Simulation summary

When K₃MnO₄ (space group I4̄2m) is calculated with r²SCAN+U (remark: elastically unstable), the 11 component of the elastic stiffness tensor in Voigt notation is 82.0 GPa, the 12 component of the elastic stiffness tensor in Voigt notation is 12.7 GPa, the 13 component of the elastic stiffness tensor in Voigt notation is 24.4 GPa, the 33 component of the elastic stiffness tensor in Voigt notation is 50.6 GPa, the 44 component of the elastic stiffness tensor in Voigt notation is -6.2 GPa and the 66 component of the elastic stiffness tensor in Voigt notation is -14.0 GPa.